{"compound": "chalcopyrite CuGaSe2", "space_group": "I-42d", "system": "Fe substituting for Ga, 1 in 8", "method": "PBEsol+SOC", "remark": "doubtful: the moment doesn't fit the electron count, so bands are partly filled on this k-mesh", "net spin magnetization integrated over the cell [Bohr magnetons]": 4.502, "largest on-site spin moment [Bohr magnetons]": 3.285, "maximum absolute local orbital moment [Bohr magnetons]": 0.099}
{"compound": "Nb3W13", "space_group": "Amm2", "method": "DFT-r2SCAN", "E_form [eV atom⁻¹]": 0.0}
{"compound": "Na₆OTe₂", "space_group": "P-3m1", "system": "neutral Te vacancy (V_{Te}), 27-atom cell", "method": "DFT-r2SCAN", "average outward displacement of the defect's nearest neighbors [Å]": 0.019, "largest host-atom relaxation distance [Å]": 0.058}
{"compound": "shandite-type Pd₃Tl₂S₂", "method": "PET-OMAD-S (machine-learned potential)", "E_form [eV atom⁻¹]": -0.4}
{"compound": "ordered BaIn₃.₅Al₀.₅", "space_group": "C222", "system": "Pb atom occupying an In lattice site (Pb_{In}) (site 1 of 5), 1 in 21", "method": "r2SCAN+SOC", "remark": "doubtful: it includes the strain energy of another functional's geometry", "substitutional energy [eV]": 0.3}
{"compound": "Co₂Sn₁₃", "space_group": "P-1", "method": "DFT-r2SCAN", "near-Fermi-level density of states (DOS, window half-width ≈ 0.4 eV) [states/eV per atom]": 0.393}
{"compound": "CaMg2Hg3O6", "space_group": "C2/m", "method": "DFT-r2SCAN", "hole effective mass mh* harmonically averaged over directions [mₑ]": 1.292, "arithmetic mean of the Voigt and Reuss shear moduli [GPa]": 25.61, "Young's modulus E in the Hill approximation [GPa]": 70.47, "highest Γ-point phonon frequency of the simulation cell [cm-1]": 673.7, "MgHgO₂–CaHgO₂ mixing energy (R-3m endmembers as reference) [meV atom⁻¹]": 15.20, "polycrystalline Poisson's ratio ν (Hill average)": 0.376}
{"compound": "Sc₂MoO₆", "space_group": "P4₂/mnm", "method": "WC", "conduction-band effective mass [mₑ]": 2.06}